First-principles data

With DFT (PBEsol), we obtain for PoZr in P63/mmc (ε_[1-100] = +1%, uniaxial) (remark: doubtful) a mean Fermi speed of 3.530 10⁵ m/s.
Calculations on the palladium telluride PdTe in F-43m with DFT-LDA (remark: doubtful) yield a mean Fermi speed of 7.194 10⁵ m/s.
With MS2, we obtain for TaCu intermetallic in Pm-3m (remark: doubtful) a mean Fermi speed of 3.644 10⁵ m/s.
With rSCAN, we obtain for InBi intermetallic in P4/mmm (remark: doubtful) a mean Fermi speed of 8.842 10⁵ m/s.
Calculations on V2CrFe intermetallic in Fm-3m with HSE06 hybrid DFT (remark: doubtful) yield a mean Fermi speed of 4.195 10⁵ m/s.
Calculations on hcp Ta in P63/mmc with WC+SOC (remark: doubtful) yield a mean Fermi speed of 4.261 10⁵ m/s.
With OFR2, we obtain for Nb2MoRu intermetallic in P4/mmm (remark: doubtful) a mean Fermi speed of 3.826 10⁵ m/s.
With DFT (PBEsol), we obtain for L21 Co2FeGe a mean Fermi speed of 2.188 10⁵ m/s, a spin polarization ratio near the Fermi energy of -66.50 % and a maximum local spin moment of 2.804 μB.
Calculations on B2 FeSi (ε_[001] = -1%, uniaxial) with N12 (remark: doubtful) yield a mean Fermi speed of 1.802 10⁵ m/s.
With DFT (PBEsol), we obtain for Ba2CoAu intermetallic in R3m (remark: doubtful) a mean Fermi speed of 2.193 10⁵ m/s.
Calculations on YbPd2Pt intermetallic in P4/mmm (ε_biax = +1.6% in the (001) plane, all other strains zero) with LDA+SOC yield a mean Fermi speed of 0.643 10⁵ m/s, a strain energy per atom of 9.361 meV atom⁻¹ and an average in-plane normal stress (+ tensile, − compressive) of 5.636 GPa.
With HSE06 hybrid DFT, we obtain for the lutetium zirconium silicide LuZrSi2 in Amm2 (lattice fixed to that of YLuSi2) a mean Fermi speed of 4.557 10⁵ m/s.
Calculations on the gold copper arsenide Au2CuAs in P4/mmm with DFT (PBEsol) (remark: doubtful) yield a mean Fermi speed of 7.977 10⁵ m/s.
With DFT (PBEsol), we obtain for AuZn2 intermetallic in Immm (lattice fixed to that of AuAg2) (remark: doubtful) a mean Fermi speed of 12.10 10⁵ m/s.
Calculations on NiCuIn2 intermetallic in P-6m2 with HISS (remark: doubtful) yield a mean Fermi speed of 8.428 10⁵ m/s.